Task: estimate the r2SCAN+rVV10 result for the reaction C6H9* + H2 → BuCCH + H* at a full inhibitor layer of 1-hexyne (bound by BuCCH → C6H9* + ½ H2; 5.6 per nm²) on bare TiN(100) surface (1.78 nm² of surface per supercell).
Answer: net Bader charge of the reacting Ti atom at the TS 1.96 e and net Bader charge of the reacting C atom at the TS -0.07 e